Computed values

We ran PBEsol on CaHgF4 (space group P4/mmm, tetragonal) and found that its max. Γ phonon freq. (computed cell) is 378.2 cm^-1 and its formation energy referenced to the Fm-3m phases of CaF2 and HgF2 is 1.455 meV/atom. When Pt2RhAl (space group P4/mmm, tetragonal) is calculated with PBEsol, the volume per atom is 14.2 Å3/atom.